Simulation summary

Q: What does Stillinger-Weber (force field) give for CdZn2HgSTe3 in Amm2?
A: The bulk elastic modulus is 57 GPa.

Q: What does DFT-PBEsol give for Cu$_{2}$ZnCl$_{4}$ in I$\bar{4}$2m, No. 121?
A: The bulk elastic modulus is 24 GPa.